DFT results

1. Ti5Ta3C4 in #160, neutral C vacancy (next to 2 Ta and 4 Ti), supercell of 24 atoms: TM density of states N(E) averaged over approximately EF ± 0.4 eV 0.679 states/eV per atom
2. Y4IrSi7 in #187, intermediate pair configuration: r²SCAN (remark: doubtful) density of states N(E) averaged over approximately EF ± 0.4 eV 0.335 states/eV per atom
3. V4W3 in I4/mmm: r²SCAN density of states N(E) averaged over approximately EF ± 0.4 eV 1.021 states/eV per atom
4. GeSiC in #8, neutral Si vacancy (next to 1 C), supercell of 36 atoms: HSE density of states N(E) averaged over approximately EF ± 0.4 eV 0.134 states/eV per atom
5. TiHf4NbC6 in #156: TASK density of states N(E) averaged over approximately EF ± 0.4 eV 0.168 states/eV per atom
6. Ba2ScRuO6 in #225, Ba-site La, on 1 of 6 sublattice sites: r²SCAN (remark: not the ground state) density of states N(E) averaged over approximately EF ± 0.4 eV 0.167 states/eV per atom, spin polarization around the Fermi energy -99.56 %, cell spin magnetic moment 8 μB, maximum atom-resolved spin moment 1.838 μB
7. La5Pd5Zn2 in #12, neutral La vacancy (10-fold site), supercell of 36 atoms: HSE density of states N(E) averaged over approximately EF ± 0.4 eV 0.563 states/eV per atom
8. YPd6Cu6 in C2/m: r²SCAN density of states N(E) averaged over approximately EF ± 0.4 eV 0.307 states/eV per atom